Computed values

DFT-r2SCAN run on Sc₃SiN (space group Cmcm), (110) surface plane finished: work function Φ = 2.77 eV